Computed values

DFT (r2SCAN) predicts that LaRh2Zn2 (I4/mmm) has a lanthanum electric field gradient (Vzz) of -10.1 ×10²¹ V/m², an asymmetry parameter of the electric field gradient at La of 0.00, a La quadrupolar coupling magnitude of 50.5 MHz, a highest zero-field quadrupole resonance frequency of the La nuclei of 10.8 MHz, a rhodium electric field gradient (Vzz) of 7.03 ×10²¹ V/m² and an asymmetry parameter of the electric field gradient at Rh of 0.00.

DFT (r2SCAN) predicts that La2MgRh4Sb3 (P-4m2) has a lanthanum electric field gradient (Vzz) of 4.20 ×10²¹ V/m², an asymmetry parameter of the electric field gradient at La of 0.48, a La quadrupolar coupling magnitude of 20.9 MHz, a highest zero-field quadrupole resonance frequency of the La nuclei of 4.38 MHz, a magnesium electric field gradient (Vzz) of 0.58 ×10²¹ V/m² and an asymmetry parameter of the electric field gradient at Mg of 0.00.